compound & case & functional & remark & result \\
\hline
O-decorated N vacancy near the SiO$_{2}$/Si$_{3}$N$_{4}$ interface & 1.8 Å into the amorphous Si3N4 from interface 1 & TASK & one site in one model; a metastable level in HSE06; the same calculation in HSE06 missed its lab check & (+1/0) charge transition level above the a-Si$_{3}$N$_{4}$ VBM 2.09 eV; (0/-1) charge transition level above the a-Si$_{3}$N$_{4}$ VBM 1.99 eV \\
interstitial H atom in the vicinity of the a-Al$_{2}$O$_{3}$/a-Si$_{3}$N$_{4}$ interface & 2.3 Å into the amorphous Si3N4 from interface 2, bonded to 1 N at charge +1, bonded to 1 Al + 1 Si at charge -1 & r2SCAN & one site in one model; a metastable level in HSE06; the H stays a proton, with its electrons on the stack's own atoms; the same calculation in HSE06 missed its lab check & (+1/0) charge transition level above the a-Si$_{3}$N$_{4}$ VBM 3.02 eV \\